formula; symmetry; system; method; remark; result
Bi4O4Se3; Cm; (001) surface; r2SCAN; may be polar; E_surf 0.44 J/m^2
CuMg5O6; C2/m; -; r²SCAN+U; -; formation energy from the elements -2.65 eV per atom
Hg2ZnSe3; Imm2; -; HSE06; -; "calculated lowest direct bandgap 0.47 eV; calculated band gap in the presence of spin-orbit coupling 0.37 eV"
perite (PbBiO2Cl); -; -; r²SCAN+rVV10; -; formation energy from the elements -1.49 eV per atom